r2SCAN predicts that the Ti3Ni4Sb4(001) surface in I-42m, No. 121 (outermost layer 2 Ni, subsurface Sb) has a work function of 4.00 eV.
r2SCAN gives the ordered W0.25Mo0.75(100) surface in P4/mmm, No. 123 (outermost layer 2 Mo, subsurface WMo) a work function of 3.79 eV.
r2SCAN+rVV10 gives the rocksalt mercury(II) telluride(100) surface in Fm-3m, No. 225 (outermost layer HgTe, subsurface HgTe) a work function of 5.01 eV. Experiment gives HgTe (F-43m) a work function of 5.9 eV.
r2SCAN predicts that the (001) surface of ScCoGe in Pnma (ending in Sc over Ge) has a work function of 2.96 eV.
r2SCAN+rVV10 predicts that the Cu3TaTe3Se(0001) surface in R3m, No. 160 (outermost layer Ta, subsurface 3 Te) has a work function of 4.12 eV.
r2SCAN predicts that the CaAu5(110) surface in F-43m, No. 216 (outermost layer a half layer of Au, subsurface CaAu3) has a work function of 4.51 eV.
r2SCAN gives the Hf2VFe3(10-11) surface in R-3m, No. 166 (outermost layer VFe2, subsurface Hf) a work function of 4.61 eV.
r2SCAN predicts that the Nb4FeP(110) surface in P4/mcc, No. 124 (outermost layer a half layer of Nb, subsurface Nb) has a work function of 3.52 eV.
r2SCAN predicts that the LaNiSb2(101) surface in P4/nmm, No. 129 (outermost layer Sb, subsurface NiSb) has a work function of 4.35 eV.
r2SCAN gives the perovskite LaPdO3(010) surface (outermost layer LaO, subsurface O) a work function of 2.25 eV.
r2SCAN+rVV10 predicts that the Ba6Bi3O(110) surface in Cmc21, No. 36 (outermost layer Ba, subsurface Bi and Ba) has a work function of 2.81 eV.
r2SCAN gives the (20-1) surface of Au4In in C2/m (ending in half a plane of In over Au) a work function of 4.60 eV.
r2SCAN predicts that the ScTa4C5(10-11) surface in R-3m, No. 166 (outermost layer C, subsurface Ta, C, Sc and Ta) has a work function of 4.80 eV.
r2SCAN predicts that the Ni7Si8(10-1) surface in P2/m, No. 10 (outermost layer Ni, subsurface Ni2Si2) has a work function of 4.41 eV.
r2SCAN gives the Ba4Nb3O12(10-10) surface in P63mc, No. 186 (outermost layer a half layer of O, subsurface Ba3Nb2O3, 4 O, Ba3Nb2O3, 6 O and Ba2Nb2O2) a work function of 5.84 eV.
r2SCAN+rVV10 gives the CdSnAsP(01-12) surface in R3m, No. 160 (outermost layer Cd, subsurface Sn) a work function of 4.85 eV.
r2SCAN gives the Sr3Ir2C(111) surface in C2/c, No. 15 (outermost layer Sr, subsurface Sr) a work function of 2.29 eV.
r2SCAN predicts that the Fe7Co(100) surface in P4/mmm, No. 123 (outermost layer Fe3Co, subsurface 4 Fe) has a work function of 4.89 eV.
r2SCAN gives the (100) surface of V6Ni16Si7 in Fm-3m (ending in half a plane of Si over V) a work function of 4.91 eV.
r2SCAN gives the CeIr2Ge2(112) surface in P4/nmm, No. 129 (outermost layer IrGe, subsurface Ce2Ir2Ge2) a work function of 3.99 eV.
r2SCAN gives the NdAuSn(10-10) surface in P63mc, No. 186 (outermost layer AuSn, subsurface 2 Nd) a work function of 4.40 eV.
r2SCAN gives the SrPd2Si2(101) surface in I4/mmm, No. 139 (outermost layer Pd, subsurface Si) a work function of 4.92 eV.
r2SCAN predicts that the Ba5Al5Si(0001) surface in P-6m2, No. 187 (outermost layer Ba, subsurface BaAl) has a work function of 2.17 eV.
r2SCAN predicts that the CrB-type molybdenum monoboride(111) surface (outermost layer B, subsurface Mo) has a work function of 4.74 eV.
r2SCAN predicts that the Ti2Fe2RhIrAl2(100) surface in P-4m2, No. 115 (outermost layer TiFeIrAl, subsurface TiFeRhAl) has a work function of 4.61 eV.
r2SCAN gives the In6Bi(10-10) surface in R-3, No. 148 (outermost layer In, subsurface Bi) a work function of 3.92 eV.
r2SCAN predicts that the (001) surface of Ca8Al3 in P-1 (ending in 2 Ca over Ca) has a work function of 2.62 eV.
r2SCAN predicts that the FeIr3(101) surface in I4/mmm, No. 139 (outermost layer Ir, subsurface Ir and Ir) has a work function of 5.17 eV.
r2SCAN predicts that the (0001) surface of MoP in P-6m2 (ending in Mo over P) has a work function of 4.13 eV.
r2SCAN gives the (01-12) surface of V2Fe3Ge2 in R3m (ending in Fe over 2 Ge) a work function of 4.47 eV.
r2SCAN predicts that the ytterbium dirhodium disilicide(101) surface in I4/mmm, No. 139 (outermost layer Yb, subsurface Rh) has a work function of 2.64 eV.
r2SCAN predicts that the (311) surface of TmIr2 in Fd-3m (ending in Ir over Tm) has a work function of 4.26 eV.